Task: estimate the r2SCAN+rVV10 result for the reconstructed fluorinated wurtzite ZnO(10-10) surface bearing F, after adsorption of 6.0 HF molecules per nm² (1.34 nm² cell) (remark: a rebuilt layer, which a real surface needn't reach; from a provisional projection).
Answer: mean ICOHP per H–O bond, added H with 1 O neighbours -9.51 eV and mean ICOBI per H–O bond, added H with 1 O neighbors 0.76

Q: What does r2SCAN+rVV10 give for the (-111) surface of monoclinic HfO2, bare at first, then loaded with 1.5 HCl per nm² (1.31 nm² cell) (remark: from a provisional projection)?
A: The mean ICOHP per H–O bond, added H with 1 O neighbours is -9.23 eV and the mean ICOBI per H–O bond, added H with 1 O neighbors is 0.79.

Task: estimate the r2SCAN+rVV10 result for HBr-adsorbed anatase TiO2(101) (0.9 HBr/nm², initially bare) (1.16 nm² cell) (remark: from a provisional projection).
Answer: mean ICOHP per H–O bond, added H with 1 O neighbours -9.07 eV and mean ICOBI per H–O bond, added H with 1 O neighbors 0.73

Task: estimate the r2SCAN+rVV10 result for initially bare MgO(100), after adsorbing 11.4 HBr per nm² (1.41 nm² cell) (remark: a rebuilt layer, which a real surface needn't reach; from a provisional projection).
Answer: mean ICOHP per H–O bond, added H with 1 O neighbours -9.18 eV and mean ICOBI per H–O bond, added H with 1 O neighbors 0.75

Task: estimate the r2SCAN+rVV10 result for structurally rearranged amorphous SiO2 carrying free OH groups after adsorbing 4.1 HCl molecules per square nanometer (1.45 nm² cell) (remark: a rebuilt layer, which a real surface needn't reach; from a provisional projection; one patch of a glass that a learned potential made).
Answer: mean ICOHP per H–O bond, added H with 1 O neighbours -9.20 eV and mean ICOBI per H–O bond, added H with 1 O neighbors 0.76

Q: What does r2SCAN+rVV10 give for the initially clean α-Al2O3(0001) surface after adsorption of 0.7 HBr molecules per nm² (1.37 nm² cell) (remark: from a provisional projection)?
A: The mean ICOHP per H–O bond, added H with 1 O neighbours is -9.02 eV and the mean ICOBI per H–O bond, added H with 1 O neighbors is 0.76.

Task: estimate the r2SCAN+rVV10 result for the reconstructed fluorinated monoclinic ZrO2(-111) surface bearing F, after adsorption of 1.5 HF/nm² (1.33 nm² cell) (remark: from a provisional projection).
Answer: mean ICOHP per H–O bond, added H with 1 O neighbours -9.50 eV and mean ICOBI per H–O bond, added H with 1 O neighbors 0.72

Q: What does r2SCAN+rVV10 give for the restructured bare (010) surface of β-Ga2O3 following adsorption of 10.2 molecules of HF per square nanometer (1.37 nm² cell) (remark: a rebuilt layer, which a real surface needn't reach; from a provisional projection)?
A: The mean ICOHP per H–O bond, added H with 1 O neighbours is -9.24 eV and the mean ICOBI per H–O bond, added H with 1 O neighbors is 0.73.

Task: estimate the r2SCAN+rVV10 result for HBr/In2O3(111) (bixbyite phase, coverage 6.8 nm⁻², clean starting surface) (1.78 nm² cell) (remark: a rebuilt layer, which a real surface needn't reach; from a provisional projection).
Answer: mean ICOHP per H–O bond, added H with 1 O neighbours -9.00 eV and mean ICOBI per H–O bond, added H with 1 O neighbors 0.74

Q: What does r2SCAN+rVV10 give for a restructured amorphous InGaZnO4 surface bearing OH groups following uptake of 1.7 HF per nm² (1.16 nm² cell) (remark: a rebuilt layer, which a real surface needn't reach; from a provisional projection; one patch of a glass that a learned potential made)?
A: The mean ICOHP per H–O bond, added H with 1 O neighbours is -9.23 eV and the mean ICOBI per H–O bond, added H with 1 O neighbors is 0.76.

Q: What does r2SCAN+rVV10 give for the hydroxylated (111) surface of bixbyite Y2O3 with 3.1 bridging OH groups per nm², following adsorption of 0.5 HF per nm² (1.94 nm² cell) (remark: from a provisional projection)?
A: The mean ICOHP per H–O bond, added H with 1 O neighbours is -9.36 eV and the mean ICOBI per H–O bond, added H with 1 O neighbors is 0.82.

Q: What does r2SCAN+rVV10 give for hydroxylated rutile SnO2(110), with 4.7 terminal OH and 4.7 bridging OH per nm², after adsorbing 1.6 HF per nm² (1.29 nm² cell) (remark: from a provisional projection; sensitive to the slab's thickness)?
A: The mean ICOHP per H–O bond, added H with 1 O neighbours is -9.24 eV and the mean ICOBI per H–O bond, added H with 1 O neighbors is 0.79.